* AuPd₄In (space group Cmmm): DFT (PBEsol) cell volume per atom 15.7 Å³/atom